Calculated properties

SiH2Cl2* dissociation into SiH2Cl* and Cl* on Si-terminated CoSi2(111) with 5.4 preadsorbed Co atoms per nm², 1.12 nm² surface supercell by harmonic transition-state theory on r2SCAN+rVV10//rev-vdW-DF2 (remark: the same calculation in rev-vdW-DF2 missed its lab check on clean surfaces' barriers; may include the slab's own magnetism; the barrier may be far too high, as the path may not begin at the reactant's lowest pose; the program warned about an electronic state) -> log10 of the reverse reaction rate per site in s⁻¹ at unit coverages and 300 °C -7.9
Mo(110)–monoclinic HfO2(010)–Mo(110) junction with O added at an areal density of 5.6 nm⁻², Mo atom (bonded to 1 O at 2.15 Å and 10 Mo at 2.56 to 3.19 Å; 2.2 Å from the defect's centre; in the electrode's outer plane) at an O vacancy (1.7 Å into the monoclinic HfO2(010) from the electrode's outer plane) in a stack by r2SCAN ΔSCF (remark: atoms' shifts narrowly missed their lab check; one small model of the interface) -> change in the same atom's Mo 3d binding energy on introducing the defect -0.31 eV